Ga2BaSe2Te2 in Cccm, #66, neutral barium vacancy defect, 42-atom supercell, elemental reference states by r2SCAN+SOC (remark: doubtful: it includes the strain energy of another functional's geometry) => defect formation energy 6.74 eV
InAlBSb3 in Imm2, neutral In vacancy, 30-atom cell, from the pure elements by OFR2 (remark: doubtful: it includes the strain energy of another functional's geometry) => defect formation energy 0.98 eV
Mn in I-43m, #217, substitutional copper atom (site 1 of 4), sublattice concentration 1/29 by DFT-PBEsol (remark: doubtful) => density of states within about 0.4 eV of the Fermi level 1.183 states/eV per atom, net spin moment of the cell 5.653 μB, largest spin moment on one atom 1.947 μB
LaCaSi2 in Cmcm, #63, (001) face, 13.1 Å thick by GAM => work function 3.58 eV